Computed values

According to RPBE, diffusion of the pair of substitutional Al and a vacancy on Ta sites along the (11-22) twin boundary in WC-type TaN (remark: not checked against measurements; not relaxed in its magnetic state) has a migration barrier in the easiest direction minus the bulk's of -0.65 eV and a migration barrier in the easiest direction minus the bulk's, plus the segregation energy of -3.35 eV. At the HSE06 level, diffusion of the B interstitial or interstitialcy along the Σ5 (210)[001] symmetric tilt grain boundary in diamond-cubic Si (in the 0 charge state) (remark: not checked against measurements; a filled level lies in the conduction band, so the defect's own charge may not be the cell's) shows a migration barrier in the easiest direction minus the bulk's of 0.75 eV and a migration barrier in the easiest direction minus the bulk's, plus the segregation energy of -0.44 eV. At the r2SCAN level, migration of the complex of substitutional S and a vacancy on Al sites along the Σ3 (112) symmetric tilt grain boundary about [1-10] in CsCl-structured RuAl (remark: not checked against measurements; the defect's lowest form includes an antisite, and might come apart; not relaxed in its magnetic state; a lower path may exist) shows a migration barrier in the easiest direction minus the bulk's of -0.78 eV and a migration barrier in the easiest direction minus the bulk's, plus the segregation energy of -1.15 eV.